Calculated properties

Calculations on RbAgCmTe₃ [Cmcm] with r²SCAN+rVV10 yield a mean Bader charge on rubidium atoms of 0.79 e, a mean Bader charge on silver atoms of 0.02 e, a mean net Bader charge per curium atom of 1.60 e and a mean Bader charge on tellurium atoms of -0.80 e.
Calculations on Gd(OH)₃ [P6₃/m] with r2SCAN yield a mean Bader charge on gadolinium atoms of 2.25 e, a mean Bader charge on oxygen atoms of -1.29 e and a mean Bader charge on hydrogen atoms of 0.55 e.
With r2SCAN, we obtain for CaCuGe₃ [I4mm] a mean Bader charge on calcium atoms of 1.43 e, a mean Bader charge on copper atoms of -0.28 e and a mean Bader charge on germanium atoms of -0.38 e.
Calculations on La₄InSnO [Cmcm] with r2SCAN yield a mean Bader charge on lanthanum atoms of 1.33 e, a mean Bader charge on indium atoms of -1.90 e, a mean Bader charge on tin atoms of -2.00 e and a mean Bader charge on oxygen atoms of -1.44 e.
Calculations on Y2Cu3AgGa4 [P-4m2] with r2SCAN yield a mean Bader charge on yttrium atoms of 1.73 e, a mean Bader charge on copper atoms of -0.61 e, a mean Bader charge on silver atoms of -0.63 e and a mean Bader charge on gallium atoms of -0.24 e.
With r²SCAN+rVV10, we obtain for YScTe₂ [R3m] a mean Bader charge on yttrium atoms of 1.48 e, a mean Bader charge on scandium atoms of 1.54 e and a mean Bader charge on tellurium atoms of -1.51 e.
Calculations on Ca₂YCu₄Ge₄ [Immm] with r2SCAN yield a mean Bader charge on calcium atoms of 1.35 e, a mean Bader charge on yttrium atoms of 1.69 e, a mean Bader charge on copper atoms of -0.20 e and a mean Bader charge on germanium atoms of -0.90 e.
Calculations on CsRbAs [Pmma] with r²SCAN+rVV10 yield a mean Bader charge on cesium atoms of 0.64 e, a mean Bader charge on rubidium atoms of 0.69 e and a mean Bader charge on arsenic atoms of -1.33 e.